Calculated properties

| formula | space group | system | theory | remark | result |
|---|---|---|---|---|---|
| *Ti(N(CH₃)₂)2Cl₂ + *Al(CH₃)₃ → *Ti(N(CH₃)₂)2Cl + *Al(CH₃)₃Cl on γ-TiAl(110) (Al-terminated) | - | - | rev-vdW-DF2 | this method missed its lab check; the saddle is only one stage's, and another may be higher; DFT didn't follow the whole path | activation barrier from the separately adsorbed reactants 0.81 eV |
| alpha-Si3N4 | P31c | Sr on Si's site, on the 6c site with 4 N neighbours at a mean 1.74 Å | DFT-HSE06 | this charge state isn't settled | distance from the Sr atom to its nearest neighbour, N (charge -2) 2.35 Å; displacement of the Sr atom from the lattice site (charge -2) 2.23 Å |
| a-InGaZnO₄ obtained at a quenching rate of 3 K ps⁻¹ | - | In atom (bonded to 6 O; 2.85 Å from the defect) at interstitial H (charge +1; as a hydroxyl; nearest metals Ga at 2.3 Å, In at 2.5 Å, In at 2.8 Å, In at 3.1 Å and Zn at 3.2 Å) | LAK on r2SCAN geometries | such values missed their lab check, which had only other elements; a learned potential made the glass | quadrupole coupling C_Q of ¹¹⁵In 183 MHz |
| rutile TiO2 with 1 Y for Ti and 1 Ta for Ti in 16 formula units | - | lowest arrangement found, stress-free, space group Cm, the ideal rutile cell's axes a ≤ b, single domain at 0 K and fixed strain | r2SCAN+rVV10 with PBEsol's Born charges and ε∞ | this method missed its lab check; the rutile cell can't hold a distortion that may lower it; a very soft mode makes the permittivity uncertain along one axis; functionals disagree on how polar it is; the cell is polar, so this may be a frozen ferroelectric's response; undoped rutile TiO2 comes out much too soft | lowest principal static permittivity 237; middle principal static permittivity 309; highest principal static permittivity 620 |
| pre-reaction complex in the gas-phase reaction of HfCl₄ with Si(OH)(NH₂)₃ to give Hf(OSi(NH₂)₃)Cl₃ and HCl | - | singlet; second reactant: a molecular model of a silanol on nitride; surface modeled: silicon nitride | PBE0-D3(BJ)//ωB97X-D3(BJ) | not checked against measurements | enthalpy at 298 K relative to the separated reactants -129.5 kJ/mol |
| amorphous SiO2 with 4.1 OH per nm² | - | band of the Si-O stretch of O bonded to Hf and Si (mixed with the antisymmetric Hf-O stretch of O bonded to Hf and Si; Si-O stretch of OH bonded to Si; the lower in wavenumber of 2 such; one mode per cell) at the reacting site after the step O-H* + O-HfCl3* → (O)2HfCl2* + HCl (earlier: HfCl4 binds at O-H and loses Cl as HCl), 1.5 nm² cell | rev-vdW-DF2 | such values missed their lab check in r2SCAN+rVV10; one small patch, and a learned potential made the glass; the product may have lower forms | harmonic wavenumber 954 cm-1 |
| gaseous SiMeF | - | name: fluoro(methyl)silicon | ωB97M-V//ωB97X-D3(BJ) | - | change in the cation's energy on relaxing from the neutral's geometry -0.29 eV; change in the anion's energy on relaxing from the neutral's geometry -0.10 eV |
| e + NH₂I → H + NHI+ + 2e (dissociative ionization, gas phase) | - | - | CCSD(T)//ωB97X-D3(BJ) | not checked against measurements; a ground state's spin is unsure | thermochemical threshold energy at 0 K 13.57 eV |